Task: estimate the DFT-HSE06 result for DyGaO₃ (dysprosium gallium oxide) [P6₃cm, #185] (remark: 4f levels left out).
Answer: computed smallest direct gap 4.75 eV

Task: estimate the DFT-r2SCAN result for NbSiBi [P4/nmm, #129].
Answer: ΔEf -0.2 eV per atom

Task: estimate the DFT-r2SCAN result for the (110) surface of Y5Rh4Ge10 [P4/mbm].
Answer: γ_surf 1.3 J/m²

Q: What does DFT-r2SCAN give for alpha-Zn3P2 [P42/nmc]?
A: The bulk modulus B is 74 GPa.

Q: What does r²SCANh give for AgIn₈GaAl₆O₂₄ [P3m1, #156]?
A: The volume is 11 Å³/atom.

Task: estimate the DFT-r2SCAN result for Be₃AsN [Pm3̄m, #221].
Answer: volume 9 Å³/atom

Task: estimate the DFT-r2SCAN result for Mo13C10 [Immm].
Answer: ΔEf 0.0 eV per atom

Task: estimate the r²SCAN+U+rVV10 result for Ni(NO₃)₂ [C2/c, #15].
Answer: magnetic moment 0.0 Bohr magnetons per atom